Simulation summary

Formula & Case & Functional & Remark & out-of-plane IR intensity per cell [km/mol] \\
\hline
Si(001)-(2×1):H surface (termination intact outside the sites involved) & band of the symmetric Ge-H stretch of GeH3 bonded to Ge (one mode per cell) at the reacting site after the step Ge2H6(g) → GeH3* + GeH3* (at neighbouring atoms of two dimers in one row (bare Si and bare Ge)), lateral cell size 2.4 nm² & rev-vdW-DF2 & not checked against measurements; the product may have lower forms & 25 \\